Computed values

- monoclinic Cs₂PuS₃ (P2₁/m): r²SCAN+rVV10 shifted to the HSE06 gap onset of direct absorption at 10 per μm 2.14 eV
- tetragonal CrNi₂Ir (I-4m2): r²SCAN quadrupole coupling size (Ir) 14.4 MHz, highest NQR line (Ir) 7.30 MHz
- Sr3GeO5 (P4/ncc), interstitial Ge: r²SCAN with HSE06 band edges (remark: further charges may be stable) transition level below conduction band (-1/-2) 0.54 eV
- cubic ScMnRuAl (F-43m): r²SCAN + spin-orbit coupling magnetic anisotropy constant 0.045 MJ/m³, magnetic anisotropy energy 0.017 meV per magnetic atom
- monoclinic Cs₂CrNp₂S₆ (C2/m): r²SCAN+rVV10 other spins edge below the valence band top 1.71 eV, other spins edge above the conduction band bottom 0.86 eV
- hexagonal MgS (P6₃mc), mobile electrons: HSE06 + spin-orbit coupling Seebeck coefficient at 600 K (doping 1e+18 per cm³) -415 μV/K, Seebeck coefficient at 600 K (doping 1e+19 per cm³) -224 μV/K, Seebeck coefficient at 600 K (doping 1e+20 per cm³) -76 μV/K
- tetragonal Zr₂MoPt (P4/mmm): r²SCAN field gradient Vzz (Pt) -28.2 ×10²¹ V/m², field gradient's asymmetry (Pt) 0.00
- monoclinic Bi₂Te₂S (P2₁/m): HSE06 + spin-orbit coupling undoped Seebeck coefficient (third, 300 K) -45 μV/K
- triclinic BaIn₄ (P-1): r²SCAN elastic constant (C66) 13.4 GPa, elastic constant (C16) -1.0 GPa
- orthorhombic Bi₂Al₄O₉(010)/tetragonal bismuth oxyfluoride (001) stack: r²SCAN+rVV10 with HSE06 band edges (remark: this method missed its lab check) conduction offset (film less substrate) 0.85 eV
- La2EuH8 (Immm): r²SCAN+U Curie Weiss temperature 6.5 K
- tetragonal Fe₆AlSi (P4/mmm): r²SCAN permittivity at 633 nm (ε1) 0.61
- K2Li2PuSe4 (C2/m): r²SCAN+rVV10 field gradient Vzz (K) -0.52 ×10²¹ V/m², field gradient's asymmetry (K) 0.22, quadrupole coupling size (K) 0.751 MHz, highest NQR line (K) 0.378 MHz, field gradient Vzz (Li) -0.027 ×10²¹ V/m², field gradient's asymmetry (Li) 0.44
- monoclinic Y₂Co₂Zn₃ (C2/m): r²SCAN + spin-orbit coupling magnetic anisotropy constant 0.068 MJ/m³, magnetic anisotropy energy 0.026 meV per magnetic atom
- rhombohedral Cu₃TiTe₃Se (R3m): r²SCAN+rVV10 lowest plasmon 16.12 eV, width of hyperbolic range 0.00 eV
- rhombohedral Sb₈Te₉ (R-3m): HSE06 + spin-orbit coupling undoped Seebeck coefficient with scattering by density of states (300 K) -30 μV/K, undoped Seebeck coefficient with scattering by density of states (600 K) -26 μV/K, undoped Seebeck coefficient with scattering by density of states (900 K) -22 μV/K
- monoclinic Sr₂(SO₃)(SO₄) (Cm), at T = 300 K: r²SCAN four phonon percent of heat carrying phonons scattering 8, tunnelling percent of conductivity 9
- tetragonal TiTaCo₂ (P4/mmm): r²SCAN spin wave stiffness 513 meV Å², exchange stiffness 10 pJ/m
- cubic Fe₂HfSn (Fm-3m): r²SCAN + spin-orbit coupling magnetic anisotropy constant 4.15 MJ/m³, magnetic anisotropy energy 0.81 meV per magnetic atom
- orthorhombic TiCuIn (Cmcm): r²SCAN Curie Weiss temperature 40 K
- Sr2SnO4 (P42/ncm), holes: r²SCAN + spin-orbit coupling (remark: The holes are so heavy that they may hop rather than move in bands, which the calculation assumes) Seebeck coefficient at 300 K (doping 1e+18 per cm³) 729 μV/K, Seebeck coefficient at 300 K (doping 1e+19 per cm³) 531 μV/K, Seebeck coefficient at 300 K (doping 1e+20 per cm³) 338 μV/K, Seebeck coefficient at 300 K (doping 1e+21 per cm³) 166 μV/K
- orthorhombic Ba₂CaAl (Imm2): r²SCAN quadrupole coupling size (Al) 4.28 MHz, highest NQR line (Al) 1.28 MHz
- tetragonal BaTiO₃ (P4mm), tantalum dopant on a barium site (Ta_{Ba}), in the growth regime where the defect forms most readily: r²SCAN with HSE06 band edges (remark: further charges may be stable; By its imaginary polar vibration the perfect crystal would distort at 0 K, and these numbers are for the undistorted form) formation energy with Fermi level in mid gap -1.57 eV
- monoclinic CoPt₅ (C2/m): r²SCAN field gradient Vzz (Co) 5.59 ×10²¹ V/m², field gradient's asymmetry (Co) 0.21